First-principles data

r²SCAN's bands fitted to HSE06's (with spin-orbit coupling) run on ZnBe4S5 [P21] finished: HSE06+SOC band gap of the bands used = 4.77 eV
r²SCAN's bands fitted to HSE06's (with spin-orbit coupling) run on CuBe2BS4 [Pmn21] finished: HSE06+SOC band gap of the bands used = 3.69 eV
r²SCAN's bands fitted to HSE06's (with spin-orbit coupling) run on Be₄Se₅Zn [Imm2], temperature: 300, bands: hse06, carriers: holes, doping: 19 finished: HSE06+SOC band gap of the bands used = 3.25 eV
r²SCAN's bands fitted to HSE06's (with spin-orbit coupling) run on guanajuatite (Bi₂Se₃), temperature: 300, bands: hse06, carriers: electrons, doping: 19 finished: HSE06+SOC band gap of the bands used = 1.00 eV
r²SCAN's bands fitted to HSE06's (with spin-orbit coupling) run on HSY [P6̄m2], temperature: 300, bands: hse06, carriers: holes, doping: 19 finished: HSE06+SOC band gap of the bands used = 2.47 eV
r²SCAN's bands fitted to HSE06's (with spin-orbit coupling) run on ordered GeTe₀.₅Se₀.₅ [R3m], temperature: 600, bands: hse06, carriers: holes, doping: 19 finished: HSE06+SOC band gap of the bands used = 0.34 eV
r²SCAN's bands fitted to HSE06's (with spin-orbit coupling) run on Rb2Ca2TeO6 [C2/m] finished: HSE06+SOC band gap of the bands used = 4.39 eV
r²SCAN's bands fitted to HSE06's (with spin-orbit coupling) run on ZnBeS2 [I-42d], temperature: 300, bands: hse06, carriers: holes, doping: 19 finished: HSE06+SOC band gap of the bands used = 4.12 eV
r²SCAN's bands fitted to HSE06's (with spin-orbit coupling) run on CuLiN₂Sr₂ [C2/m], temperature: 300, bands: hse06, carriers: holes, doping: 19 finished: HSE06+SOC band gap of the bands used = 1.39 eV
r²SCAN's bands fitted to HSE06's (with spin-orbit coupling) run on LiScTe₂ [R3̄m], temperature: 600, bands: hse06, carriers: electrons, doping: 19 finished: HSE06+SOC band gap of the bands used = 0.87 eV
r²SCAN's bands fitted to HSE06's (with spin-orbit coupling) run on Ba2AsI [R-3m] finished: HSE06+SOC band gap of the bands used = 1.76 eV
r²SCAN's bands fitted to HSE06's (with spin-orbit coupling) run on spinel Ga₂O₄Zn, temperature: 300, bands: hse06, carriers: holes, doping: 19 finished: HSE06+SOC band gap of the bands used = 4.40 eV
r²SCAN's bands fitted to HSE06's (with spin-orbit coupling) run on HgO₂Sr [R3̄m], temperature: 300, bands: hse06, carriers: holes, doping: 19 finished: HSE06+SOC band gap of the bands used = 3.98 eV
r²SCAN's bands fitted to HSE06's (with spin-orbit coupling) run on sulvanite-type Cu₃NbS₄ [P4̄3m], temperature: 300, bands: hse06, carriers: electrons, doping: 19 finished: HSE06+SOC band gap of the bands used = 2.65 eV
r²SCAN's bands fitted to HSE06's (with spin-orbit coupling) run on KNa2BN2 [I4/mmm] finished: HSE06+SOC band gap of the bands used = 3.05 eV
r²SCAN's bands fitted to HSE06's (with spin-orbit coupling) run on BeTe [P4/nmm], temperature: 300, bands: hse06, carriers: holes, doping: 19 finished: HSE06+SOC band gap of the bands used = 1.82 eV
r²SCAN's bands fitted to HSE06's (with spin-orbit coupling) run on InO₆Pb₂Ta [R3], temperature: 300, bands: hse06, carriers: holes, doping: 19 finished: HSE06+SOC band gap of the bands used = 3.79 eV
r²SCAN's bands fitted to HSE06's (with spin-orbit coupling) run on BeLi₆O₄ [Pban], temperature: 300, bands: hse06, carriers: holes, doping: 19 finished: HSE06+SOC band gap of the bands used = 7.20 eV
r²SCAN's bands fitted to HSE06's (with spin-orbit coupling) run on HRbSiSn [P3m1], temperature: 300, bands: hse06, carriers: electrons, doping: 19 finished: HSE06+SOC band gap of the bands used = 1.47 eV